{"formula": "Ni7Ge4", "sg": "P-6m2, hexagonal", "xc": "r2SCAN", "mean Ni Bader volume [Å3]": 11.1, "mean Ge Bader volume [Å3]": 13.9}
{"formula": "C16H8S3", "sg": "Pmn21, orthorhombic", "xc": "r²SCAN+rVV10", "elastic tensor component C11 [GPa]": 49.6, "elastic tensor component C12 [GPa]": 10.2, "elastic tensor component C13 [GPa]": 6.6, "elastic tensor component C22 [GPa]": 19.1, "elastic tensor component C23 [GPa]": 7.6, "elastic tensor component C33 [GPa]": 18.1}
{"formula": "Ni3IrSb8", "sg": "P2/m, monoclinic", "xc": "r2SCAN", "mean Ni Bader volume [Å3]": 14.2, "mean Ir Bader volume [Å3]": 22.0, "mean Sb Bader volume [Å3]": 24.3}
{"formula": "ZrZnIn", "sg": "Amm2, orthorhombic", "xc": "r2SCAN", "shear elastic modulus [GPa]": 57.9, "Young modulus [GPa]": 145, "Poisson's ratio (μ)": 0.25, "theoretical density [g cm⁻³]": 7.63, "bulk modulus [GPa]": 97.5, "elastic anisotropy (universal index)": 0.40}
{"formula": "Y2HfO5", "sg": "C2/c, monoclinic", "xc": "HSE06", "calculated smallest direct band-gap energy Eg,dir [eV]": 6.36, "calculated band-gap energy (incl. SOC) [eV]": 6.24, "calculated spin-orbit-corrected direct band-gap energy [eV]": 6.36}
{"formula": "RhPd4Pt3", "sg": "Pmm2, orthorhombic", "xc": "r2SCAN", "shortest Pd–Pt bond length [Å]": 2.70, "shortest Rh–Pt bond length [Å]": 2.72, "shortest Pd–Pd bond length [Å]": 2.75, "shortest Pt–Pt bond length [Å]": 2.75, "shortest Rh–Pd bond length [Å]": 2.75}
{"formula": "Mo4Mn2Al3C3", "sg": "C2/c, monoclinic", "xc": "r2SCAN", "mean Mo Bader volume [Å3]": 15.7, "mean Mn Bader volume [Å3]": 11.6, "mean Al Bader volume [Å3]": 13.1, "mean C Bader volume [Å3]": 9.3}
{"formula": "Sr2MgIr4Sn3", "sg": "P-4m2", "xc": "r2SCAN", "ΔHf [eV per atom]": -0.52}
{"formula": "AgSeBr4", "sg": "C2/c", "xc": "r²SCAN+rVV10", "ΔHf [eV per atom]": -0.19}
{"formula": "Ag2ZrF6", "sg": "P21/c, monoclinic", "xc": "r2SCAN", "elastic tensor component C11 [GPa]": 25.1, "elastic tensor component C12 [GPa]": 19.6, "elastic tensor component C13 [GPa]": 13.8, "elastic tensor component C22 [GPa]": 28.8, "elastic tensor component C23 [GPa]": 17.8, "elastic tensor component C33 [GPa]": 20.4}
{"formula": "BaMg4Zn2", "sg": "Cmmm, orthorhombic", "xc": "r2SCAN", "resistivity × MFP, worst axis [×10⁻¹⁶ Ω m²]": 17.1}
{"formula": "MgZrSb2", "sg": "P-3m1, trigonal", "xc": "r²SCAN+rVV10", "Bader partial charge averaged over Mg sites [e]": 1.60, "Bader partial charge averaged over Zr sites [e]": 1.54, "Bader partial charge averaged over Sb sites [e]": -1.57}
{"formula": "Cu2CrTe4", "sg": "I-42m, tetragonal", "xc": "r²SCAN+rVV10", "maximum local spin magnetic moment μ_spin within a sphere [μB]": 2.32}
{"formula": "RbTiBr3", "sg": "P-1, triclinic", "xc": "r²SCAN+U+rVV10", "hole effective mass along a [m₀]": 2.7, "hole mass 7° off the c-axis [m₀]": 13}
{"formula": "strontium diphosphate", "sg": "Pnma, orthorhombic", "xc": "r²SCAN shifted to the HSE06 gap", "direct optical absorption onset E_onset at 1 μm⁻¹ [eV]": 8.02, "calculated onset energy in excess of the band gap Eg [eV]": 1.03, "direct optical absorption onset E_onset at 10 μm⁻¹ [eV]": 9.09, "optical absorption coefficient for vertical transitions at a wavelength of 589 nm [per μm]": 0.00, "ideal solar cell efficiency for a 0.5 μm thick absorber with direct absorption only [%]": 0.0}
{"formula": "Ag3In2SbSe6", "sg": "P-3m1", "xc": "r2SCAN", "calculated band-gap energy [eV]": 0.00}
{"formula": "Ba2RuPdGa6", "sg": "R-3m, rhombohedral", "xc": "r2SCAN", "highest-frequency Ga NQR line [MHz]": 22.5}
{"formula": "Ni3Ge2", "sg": "R-3m, rhombohedral", "xc": "r2SCAN", "real relative permittivity (n² − k²) at 633 nm": -12, "imaginary part of the relative permittivity at 633 nm": 22}
{"formula": "Sr2Rh3PtAs4", "sg": "P-4m2", "xc": "r2SCAN", "resistivity × MFP, worst axis [×10⁻¹⁶ Ω m²]": 42.3}
{"formula": "ScAu3Al2", "sg": "P63/mmc, hexagonal", "xc": "r2SCAN", "unscreened Drude plasma energy [eV]": 4.60, "minimum unscreened plasma energy over polarizations [eV]": 2.21, "lowest plasmon energy [eV]": 13.26, "−Re(ε)/Im(ε) at a wavelength of 633 nm": 0.29, "solar absorptance of an opaque sample [%]": 36, "T_vis of a 10 nm film [%]": 23}
{"formula": "Ba6Rh2Pt", "sg": "P-31m, trigonal", "xc": "r2SCAN", "number of electrons per f.u. not assigned to any atom": 0.12}
{"formula": "Sr2CuAu3Al4", "sg": "P-4m2", "xc": "r2SCAN", "principal EFG component Vzz at the Sr site [×10²¹ V/m²]": 2.05, "asymmetry parameter of the electric field gradient at Sr": 0.11, "Sr quadrupolar coupling constant CQ (absolute value) [MHz]": 15.1, "highest-frequency Sr NQR line [MHz]": 2.52, "principal EFG component Vzz at the Cu site [×10²¹ V/m²]": 1.12, "asymmetry parameter of the electric field gradient at Cu": 0.00}
{"formula": "SrAg2Al2", "sg": "I4/mmm, tetragonal", "xc": "r2SCAN", "resistivity × MFP, worst axis [×10⁻¹⁶ Ω m²]": 13.3}
{"formula": "Sc2CuGa2", "sg": "P4/mbm", "xc": "r2SCAN", "ΔHf [eV per atom]": -0.55}
{"formula": "CrPaO4", "sg": "Pbcn, orthorhombic", "xc": "r²SCAN+U shifted to the HSE06 gap", "n (E ∥ a, λ = 589 nm)": 2.20, "refractive index along the b axis at 589 nm": 2.23, "refractive index for 589 nm light polarised parallel to the c-axis": 2.16}
{"formula": "Zr2NiP", "sg": "P21/m, monoclinic", "xc": "r2SCAN", "shear elastic modulus [GPa]": 91.0, "Young modulus [GPa]": 230, "Poisson's ratio (μ)": 0.26, "theoretical density [g cm⁻³]": 6.77, "bulk modulus [GPa]": 162, "elastic anisotropy (universal index)": 0.13}
{"formula": "Sc4GaSiC2", "sg": "P-6m2, hexagonal", "xc": "r2SCAN", "absorption cross section per particle volume (C_abs/V) for a small sphere immersed in water, 400 to 700 nm [μm²/μm³]": 22, "absorption cross section per particle volume (C_abs/V) for a small sphere immersed in water, 700 to 1350 nm [μm²/μm³]": 5.3}
{"formula": "LaMgInSn", "sg": "Pmmm, orthorhombic", "xc": "r2SCAN", "interband imaginary permittivity ε″ at 0.5 eV": 46, "interband imaginary permittivity ε″ at 0.75 eV": 31, "interband imaginary permittivity ε″ at 1 eV": 31, "interband imaginary permittivity ε″ at 1.25 eV": 32, "interband imaginary permittivity ε″ at 1.5 eV": 30, "interband imaginary permittivity ε″ at 2 eV": 18}
{"formula": "La4IrTe3", "sg": "Cmmm", "xc": "r²SCAN+rVV10", "unscreened Drude plasma energy [eV]": 2.25, "minimum unscreened plasma energy over polarizations [eV]": 1.90, "lowest plasmon energy [eV]": 13.64, "solar absorptance of an opaque sample [%]": 65, "T_vis of a 10 nm film [%]": 53, "spectral width of the hyperbolic regime [eV]": 0.00}
{"formula": "Ba2CaPd2", "sg": "Immm, orthorhombic", "xc": "r2SCAN", "remark": "elastically unstable", "theoretical density [g cm⁻³]": 5.36}
{"formula": "Sn3Sb", "sg": "C222", "xc": "r²SCAN+rVV10", "n(Sn 5s) per atom summed over filled states": 1.6, "Sn 5s-band center vs. EF (occupied states) [eV]": -6.95, "n(Sn 5p) per atom summed over filled states": 2.4, "Sn 5p-band center vs. EF (occupied states) [eV]": -3.32, "n(Sb 5s) per atom summed over filled states": 1.7, "Sb 5s-band center vs. EF (occupied states) [eV]": -9.21}
{"formula": "K2Ac2Zr3O10", "sg": "I4/mmm", "xc": "r2SCAN", "n(K 3p) per atom summed over filled states": 6.0, "band center ε_3p − E_VBM of occupied K states [eV]": -11.72, "n(Ac 6d) per atom summed over filled states": 1.0, "band center ε_6d − E_VBM of occupied Ac states [eV]": -2.42, "n(Ac 5f) per atom summed over filled states": 0.4, "band center ε_5f − E_VBM of occupied Ac states [eV]": -1.89}